Simulation summary

Q: What does GGA-PBEsol give for Li4ScNbN4 in P2/m, no. 10 (-3% uniaxial strain along [100], other dimensions held)?
A: The hole conductivity effective mass (directional harmonic mean) is 0.465 m_0, the energy difference ΔE with respect to the unstrained lattice is 6.168 meV/atom and the axial stress under uniaxial loading (tensile positive) is -6.910 GPa.

Q: What does r2SCAN+D3(BJ) give for Sn5CdO6 in P4mm, no. 99?
A: The volume per atom is 17.1 A^3/atom.

Q: What does PW91 give for ZrCo6Ge6 in P6/mmm, no. 191?
A: The electronic density of states near the Fermi level (within about 0.4 eV) is 0.711 states/eV per atom.

Q: What does DFT-LDA give for 4H-SiC in P6_3mc, no. 186 (+2% biaxial strain in the (11-20) plane, other dimensions held)?
A: The me* is 0.36 m_0.
When unstrained SiC (4H, P63mc) is measured, the electron mass is 0.4 m_e (per valley with 3 valleys, used for Richardson constant on (0001)).

Q: What does GGA-PBE give for Fe3Co in Cmmm (+1.5% uniaxial strain along [010])?
A: The electronic density of states near the Fermi level (within about 0.2 eV) is 0.700 states/eV per atom, the Fermi-surface average of vF is 3.601 10⁵ m/s, the electron spin polarization in an energy window around EF is -20.94 %, the highest spin moment of any atom is 2.536 μB, the energy difference ΔE with respect to the unstrained lattice is 1.687 meV/atom and the axial stress under uniaxial loading (tensile positive) is 3.455 GPa.

Q: What does PET-OMAD-S (machine-learned potential) give for PtNiGeSi in P2_1/m, no. 11 (-1.5% biaxial strain in the (100) plane)?
A: The volume per atom is 13.9 A^3/atom.

Task: estimate the PBE+D3(BJ) result for Ga8Te3Se3S2 in Pm, no. 6.
Answer: minimum distance from Se to its nearest neighbors 2.469 Å and maximum distance from Se to its first-shell neighbors 2.527 Å

Task: estimate the r2SCAN meta-GGA result for ScCd4 in I4/m (-3% uniaxial strain along [001]) (remark: doubtful: it includes the strain energy of another functional's geometry).
Answer: energy difference ΔE with respect to the unstrained lattice 8.227 meV/atom

Q: What does GGA-PBEsol give for TiAgGe in I4/mmm, no. 139?
A: The crystallographic density Dx is 7.742 g/cm³, the mean nearest-neighbour distance is 2.575 Å, the a is 3.751 Å, the c is 13.92 Å and the Ti-site bond length averaged over the 5 nearest neighbours is 2.653 Å.

Q: What does GGA-PBE give for SiSn in P6_3/mmc, no. 194?
A: The E_form is 0.40 eV/atom.

Task: estimate the GGA-PBE result for Zr2Fe3Al in P6_3/mmc, no. 194.
Answer: magnetic moment 0.56 μ_B/atom

Q: What does DFT-LDA give for TiSnS4 in P-3m1, no. 164 (+0.8% biaxial strain in the (0001) plane)?
A: The volume per atom is 19.7 A^3/atom.